First-principles data

Q: What does DFT (r2SCAN) give for an In atom (bonded to 5 O; 2.67 Å from the defect) at interstitial H (charge +1; as a hydroxyl; nearest metals In at 2.3 Å, In at 2.6 Å, In at 2.7 Å, In at 2.7 Å and Ga at 3.0 Å) in amorphous ternary oxide containing indium and gallium in a mole ratio of 2 to 1 (remark: not checked against measurements; a learned potential made the glass; without the cell's charged background, about 0.2 eV higher per unit of positive charge; with the core hole its sign may differ)?
A: The initial-state ΔBE(In 1s) vs. the In mean in the defect-free film is 0.33 eV and the initial-state chemical shift of the In 1s XPS binding energy from the same atom's defect-free value is 0.12 eV.

Task: estimate the DFT (r2SCAN) result for an In atom (bonded to 4 O; to 5 O without the defect; 2.87 Å from the defect) at an O vacancy (charge +2; the missing O was bonded to 2 In and 2 Ga; nearest metals Ga at 2.4 Å, In at 2.5 Å, Ga at 2.6 Å, In at 2.9 Å and In at 3.6 Å) in amorphous In-Ga-Zn oxide (In:Ga:Zn = 2:3:1) (remark: not checked against measurements; a learned potential made the glass; without the cell's charged background, about 0.2 eV higher per unit of positive charge; with the core hole its sign may differ).
Answer: initial-state ΔBE(In 1s) vs. the In mean in the defect-free film 0.28 eV and initial-state chemical shift of the In 1s XPS binding energy from the same atom's defect-free value 0.40 eV

Task: estimate the DFT (r2SCAN) result for an In atom (bonded to 5 O; 3.56 Å from the defect) at an O vacancy (charge +2; the missing O was bonded to 3 In; nearest metals In at 2.0 Å, In at 2.3 Å, Zn at 3.3 Å, In at 3.3 Å and In at 3.6 Å) in amorphous ternary oxide containing indium and zinc in a mole ratio of 2 to 1 (remark: not checked against measurements; a learned potential made the glass; the structure isn't a minimum in HSE06; includes a lasting rearrangement of the glass; without the cell's charged background, about 0.2 eV higher per unit of positive charge; with the core hole its sign may differ).
Answer: initial-state ΔBE(In 1s) vs. the In mean in the defect-free film 0.34 eV and initial-state chemical shift of the In 1s XPS binding energy from the same atom's defect-free value 0.14 eV

Q: What does DFT (r2SCAN) give for an In atom (bonded to 6 O; 3.49 Å from the defect) at interstitial H (charge +1; as a hydroxyl; nearest metals Zn at 2.2 Å, Zn at 2.5 Å, In at 2.7 Å, In at 2.8 Å and Zn at 2.8 Å) in amorphous In-Zn oxide (In:Zn = 1:3) (remark: not checked against measurements; a learned potential made the glass; without the cell's charged background, about 0.2 eV higher per unit of positive charge; with the core hole its sign may differ)?
A: The initial-state ΔBE(In 1s) vs. the In mean in the defect-free film is 0.13 eV and the initial-state chemical shift of the In 1s XPS binding energy from the same atom's defect-free value is 0.03 eV.

Q: What does DFT (r2SCAN) give for an In atom (bonded to 6 O; to 5 O without the defect; 2.48 Å from the defect) at interstitial H (charge -1; as a hydroxyl; nearest metals Ga at 2.4 Å, In at 2.5 Å, In at 2.6 Å, Ga at 2.9 Å and In at 3.1 Å) in amorphous oxide with a metal composition of In:Ga:Zn = 3:1:1 (remark: not checked against measurements; a learned potential made the glass; it may ionize in a larger cell; metals trap two of the electrons, and in HSE06 such forms are almost never as stable as charge +1; includes a lasting rearrangement of the glass; without the cell's charged background, about 0.2 eV higher per unit of positive charge; with the core hole its sign may differ)?
A: The initial-state ΔBE(In 1s) vs. the In mean in the defect-free film is -0.05 eV and the initial-state chemical shift of the In 1s XPS binding energy from the same atom's defect-free value is -0.50 eV.

Task: estimate the DFT (r2SCAN) result for an In atom (bonded to 5 O; 3.52 Å from the defect) at an O vacancy holding one H (charge +1; as H on metal; the missing O was bonded to 4 In; nearest metals In at 2.3 Å, In at 2.4 Å, In at 2.5 Å, In at 2.5 Å and In at 3.0 Å) in amorphous In2O3 (remark: not checked against measurements; a learned potential made the glass; without the cell's charged background, about 0.2 eV higher per unit of positive charge; with the core hole its sign may differ).
Answer: initial-state ΔBE(In 1s) vs. the In mean in the defect-free film 0.25 eV and initial-state chemical shift of the In 1s XPS binding energy from the same atom's defect-free value -0.07 eV

Task: estimate the DFT (r2SCAN) result for an In atom (bonded to 6 O; 2.00 Å from the defect) at an O vacancy (charge +2; the missing O was bonded to 3 In and 1 Ga; nearest metals In at 2.0 Å, In at 2.0 Å, Ga at 2.2 Å, In at 2.6 Å and Ga at 3.7 Å) in amorphous ternary oxide containing indium and gallium in a mole ratio of 3 to 1 (remark: not checked against measurements; a learned potential made the glass; without the cell's charged background, about 0.2 eV higher per unit of positive charge; with the core hole its sign may differ).
Answer: initial-state ΔBE(In 1s) vs. the In mean in the defect-free film -0.19 eV and initial-state chemical shift of the In 1s XPS binding energy from the same atom's defect-free value 0.03 eV

Q: What does DFT (r2SCAN) give for an In atom (bonded to 5 O; 3.59 Å from the defect) at interstitial H (charge +1; as a hydroxyl; nearest metals Ga at 2.4 Å, In at 2.5 Å, In at 2.8 Å, In at 2.9 Å and In at 3.0 Å) in amorphous In-Ga-Zn oxide (In:Ga:Zn = 3:2:1) (remark: not checked against measurements; a learned potential made the glass; without the cell's charged background, about 0.2 eV higher per unit of positive charge; with the core hole its sign may differ)?
A: The initial-state ΔBE(In 1s) vs. the In mean in the defect-free film is 0.34 eV and the initial-state chemical shift of the In 1s XPS binding energy from the same atom's defect-free value is 0.09 eV.